Calculated properties

| compound | space group | system | functional | remark | result |
|---|---|---|---|---|---|
| Ru/W(2 ML)/Ta(110) (single adatom, pseudomorphic film) | - | - | transition-state theory on RPBE with r2SCAN+rVV10's prefactor | not checked against measurements; the added element's arrangement is assumed | k_hop per path along the easiest direction (T = 25 °C) 0.073 s⁻¹; k_hop per path along the easiest direction (T = 100 °C) 35 s⁻¹; k_hop per path along the easiest direction (T = 250 °C) 39000 s⁻¹; k_hop per path along the easiest direction (T = 400 °C) 1.9e+06 s⁻¹ |
| La-substituted wurtzite Al₀.₆₇Sc₀.₃₃N (16.7% cation-site substitution) | - | (0001)-oriented film at -2% epitaxial strain, biaxial, one Al₂₄Sc₁₆La₈N₄₈ special quasirandom structure, uniform switching through the hexagonal layered (h-BN-type) phase | LDA | not checked against measurements | ferroelectric switching barrier 303.2 meV per formula unit; ΔE between final and initial polarization states, E_final − E_initial, with dopants kept on their original sites 0.6 meV per formula unit; c-axis spontaneous polarization, half the polarization change on switching 107.2 μC/cm2 |
| In-Ga-O in the amorphous phase (In:Ga at. ratio 1:1) | - | O atom (neighbours Ga at 1.86 Å (which has 5 O), In at 2.08 Å (5 O), In at 2.13 Å (6 O), In at 2.48 Å (6 O); 2.78 Å from the defect) at an O vacancy holding two H (charge 0; as two H on metals; the missing O was bonded to 1 In and 2 Ga; nearest metals Ga at 1.8 Å, In at 2.1 Å, Ga at 2.9 Å, Ga at 3.0 Å and Ga at 3.3 Å) | r2SCAN | not checked against measurements; a learned potential made the glass; includes a lasting rearrangement of the glass; with the core hole its sign may differ | initial-state O 1s core-level shift (CLS) from the mean O binding energy in the defect-free film -0.36 eV; O 1s binding energy shift in the initial-state approximation, relative to the same atom without the defect -0.49 eV |
| electron attachment to an isolated FeO(OH)₂ molecule with dissociation into neutral FeO(OH) and the OH⁻ anion | - | - | CCSD(T)//ωB97X-D3(BJ) | not checked against measurements; some of this molecule's thresholds have a large triples correction; a ground state's spin is unsure | thermodynamic energy threshold E_thr at 0 K 1.17 eV |
| pseudomorphic Ir/Al(110) | - | - | r2SCAN+rVV10 | - | biaxial misfit strain relative to the film's own fcc (110) plane (tensile positive) 4.1 % |
| amorphous SiO₂ surface with 4.1 F atoms per nm² | - | reaction Ru(tmm)(CO)3 → Ru(tmm)(CO)2* + CO (Ru(tmm)(CO)3 = tricarbonyl(trimethylenemethane)ruthenium), 1.45 nm² of surface per supercell | r2SCAN+rVV10 | one patch of a glass that a learned potential made; the slab has a lower form | Bader charge of the reacting O atom at the transition state -1.67 e; Bader charge of the reacting Ru atom at the transition state 0.85 e; Bader charge of the reacting C atom at the transition state 1.14 e |
| MoP | P-6m2 | unsupported 0.65-nm-thick nanosheet with (11-20) faces, made, 4 monolayers, 300 K, transport along [0001] | PBEsol + non-self-consistent spin-orbit coupling on rescaled r2SCAN geometries | not checked against measurements | Sharvin conductance per width GSh/W at a Fermi-level offset of -0.2 eV 6.90 G₀/nm; Sharvin conductance per width GSh/W at a Fermi-level offset of -0.1 eV 5.96 G₀/nm; Sharvin conductance per width GSh/W at a Fermi-level offset of +0.1 eV 5.37 G₀/nm; Sharvin conductance per width GSh/W at a Fermi-level offset of +0.2 eV 5.39 G₀/nm |
| F-transfer step from adsorbed SiHF to the Ru(0001) surface, SiHF* → SiH* + F* | - | - | harmonic transition-state theory on optB88-vdW//rev-vdW-DF2 | the same calculation in rev-vdW-DF2 missed its lab check on barriers; the barrier may be far too high, as the path may not begin at the reactant's lowest pose | log10(k_rev/s⁻¹) at 300 °C, per site at unit coverages 9.6 |
| α-Al₂O₃ | R-3c | H interstitial defect complexed with a H interstitial defect, charge +1, spin 1/2, about C1 symmetry, nucleus: O with 1 H at 1.76 Å and 4 Al at 1.87 to 2.01 Å, 1.76 Å from the atom with the most spin | HSE06 | this charge is never the stable one | oxygen-17 hyperfine interaction tensor eigenvalue closest to zero -40.5 MHz; principal component of A(¹⁷O) with the second-largest magnitude -40.6 MHz; oxygen-17 hyperfine interaction tensor eigenvalue farthest from zero -88.6 MHz; core correction A1c to the ¹⁷O Fermi-contact hyperfine coupling 12.4 MHz |
| amorphous 1:3:6 indium-gallium-zinc oxide | - | Zn atom (bonded to 3 O; to 4 O without the defect; 2.37 Å from the defect) at an O vacancy (charge +2; the missing O was bonded to 1 Ga and 3 Zn; nearest metals Ga at 2.1 Å, Zn at 2.4 Å, Zn at 2.4 Å, Zn at 2.6 Å and Zn at 2.9 Å) | r2SCAN | not checked against measurements; a learned potential made the glass; includes a lasting rearrangement of the glass; without the cell's charged background, about 0.2 eV higher per unit of positive charge; with the core hole its sign may differ | initial-state Zn 1s core-level shift (CLS) from the mean Zn binding energy in the defect-free film 0.78 eV; Zn 1s binding energy shift in the initial-state approximation, relative to the same atom without the defect 0.99 eV |
| Ti₃SiC₂ | P6₃/mmc | Ru diffusion via vacancies, substituting for Si, as a complex with a vacant Si site | r2SCAN | this method missed its lab check; a lower path may be missing | diffusion activation energy at constant vacancy concentration 0.75 eV |
| gas-phase reaction LaCp2(vinyl) → LaCp2 + vinyl | - | - | a collision-limit estimate on CCSD(T)//PBE0-D3(BJ) | not checked against measurements; a large T1 diagnostic | log10 of the upper-bound first-order rate constant (s⁻¹) in the high-pressure limit at 200 °C -18.7; log10 of the upper-bound first-order rate constant (s⁻¹) in the high-pressure limit at 300 °C -12.2; log10 of the upper-bound first-order rate constant (s⁻¹) in the high-pressure limit at 400 °C -7.7 |
| aqueous conversion of [W(OH)3(H2O)3]⁺ (distorted octahedral, triplet) to [W(OH)3(H2O)2]⁺ (trigonal bipyramidal, triplet) | - | balanced with H2O(l) | ωB97M-V/SMD//B3LYP-D4 with no outer waters | not checked against measurements | standard Gibbs energy change at 25 °C 7.1 kJ/mol |
| the aqueous cleavage of the Si-H bond of SiH(SiH3)2-H (a cluster model of silicon) by water (helped by F⁻) | - | 3 further explicit waters, etchant at 1 mol/L, associative path | B3LYP-D4/C-PCM | this method missed its lab check | free energy rise between the two structures that determine the ωB97M-V barrier (25 °C) 121.9 kJ/mol |
| gas-phase electron-impact dissociative ionization Ti(OH) + e⁻ → OH⁺ + Ti + 2e⁻ | - | - | CCSD(T)//ωB97X-D3(BJ) | not checked against measurements; a ground state's spin is unsure | thermodynamic energy threshold E_thr at 0 K 17.29 eV |
| initially bare β-Si₃N₄(10-10) after 4.5 substitutions per nm², each of 3 O for 2 N | - | periodic surface cell, 1.32 nm² in area | HSE06//r2SCAN+rVV10 | a rebuilt layer, which a real surface needn't reach; the slab may be too thin | E_VBM − E_vac for the upper half of the slab -7.65 eV; conduction band edge of the slab's upper half on the absolute (vacuum) scale -1.35 eV |
| amorphous 5:1:6 indium-gallium-zinc oxide | - | O atom (bonded to 3 In and 1 Zn at 2.01 to 2.29 Å), defect-free, melt-quenched sample 2 | HSE06 on r2SCAN geometries | such values missed their lab check; a learned potential made the glass | ¹⁷O quadrupole coupling constant (C_Q) 2.13 MHz |
| amorphous In₂O₃ | - | O atom (bonded to 4 In; 3.13 Å from the defect) at interstitial H (charge +1; as a hydroxyl; nearest metals In at 2.5 Å, In at 2.5 Å, In at 2.7 Å, In at 2.8 Å and In at 2.9 Å) | r2SCAN | such values missed their lab check; a learned potential made the glass; the sign means little, as η is near 1 | ¹⁷O quadrupole coupling constant (C_Q) 1.90 MHz; quadrupolar asymmetry 0.93 |
| beta-Ga₂O₃ | C2/m | Mn at the Ga position, Ga site, CN = 6 (O), d_avg = 2.00 Å, M = 4 μB (q = 0), 5 μB (q = -1) | r2SCAN | from an extrapolated curve; such values missed their lab check | energy released on relaxing charge state -1 from the equilibrium geometry of charge state 0 to its own 1.12 eV; electron–phonon coupling strength (Huang–Rhys factor) in charge state -1, from the geometry of charge state 0 24 |
| Al5W | P6322 | (10-11) top surface, current along [-12-10], single crystal with fully diffuse surfaces | r2SCAN + a Boltzmann size-effect model | not checked against measurements; its bulk resistivity comes from a calculation that missed its lab check | line resistivity at 295 K (5 nm CD, aspect ratio 1) 48.9 μΩ-cm; line resistivity at 295 K (10 nm CD, aspect ratio 1) 29.9 μΩ-cm; line resistivity at 295 K (20 nm CD, aspect ratio 1) 20.0 μΩ-cm |
| Langmuir–Hinshelwood step HCOOH* + Cl* → HCOO* + HCl* on the (110) surface of Mo precovered with 5.3 Cl per nm² | - | slab area 1.12 × 10⁻¹⁴ cm² per cell | rev-vdW-DF2 | this method missed its lab check on clean surfaces' barriers; an adsorbed state may be short-lived; the layer rearranges into a higher form than its reference, and a lower one may exist; only an estimate, as no saddle converged | reverse barrier height, Eb,rev, from products at infinite separation on the surface 0.28 eV |
| the aqueous cleavage of the Si-Si bond of Si(SiH3)(PH2)(OH)-SiH3 (a cluster model of silicon with phosphorus) by OH⁻ | - | 3 further explicit waters, etchant at 1 mol/L, associative path | r2SCAN-D4/SMD//B3LYP-D4 | this method missed its lab check | product-complex free energy at 25 °C, referenced to the free reactants -102.2 kJ/mol |
| a free-standing (110) film of 5 cation layers cut from zinc blende (F-43m) GaN | - | indexed on a 4.5 × 4.5 × 4.5 Å cell, bare | LDA on r2SCAN+rVV10 geometries | not checked against measurements | surface energy σ (mean of both faces) 2.1 J/m2; energy relative to bulk wurtzite (P63mc) 773.6 meV per cation; energy of the crystal that it was cut from relative to the bulk wurtzite (P63mc) phase 11.4 meV per cation; vacuum-level difference ΔE_vac between the two sides (absolute value) 0.00 eV |
| monoclinic HfO₂(-111) hydroxylated to 2.3 bridged and 2.3 terminal OH groups/nm² | - | surface Hf atom (bonded to 6 O, and to Br of the adsorbate; 1.6 Å below the adsorbate-free surface's top heavy atom; one of 3 alike) beside intact adsorbed HfBr4, at a coverage of 0.76/nm² | PBEsol ΔSCF on r2SCAN+rVV10 geometries | its lab check passed, but had no case like this; its calibration, in a metal, may not carry over; at best metastable, as a reacted form is lower; a bond of the surface opens; less sure for a transition metal in a compound | Hf 4f7/2 core ionization energy (relative to the vacuum level of the surface with no adsorbate, calibrated using one experimental peak) 21.09 eV |